BaAu2Se2 (I4_1/amd), positive charge carriers (holes) by r²SCAN with spin–orbit coupling => S at carrier concentration 1e+18 cm⁻³ and T = 600 K 653 μV K⁻¹, S at carrier concentration 1e+19 cm⁻³ and T = 600 K 455 μV K⁻¹, S at carrier concentration 1e+20 cm⁻³ and T = 600 K 261 μV K⁻¹, S at carrier concentration 1e+21 cm⁻³ and T = 600 K 90 μV K⁻¹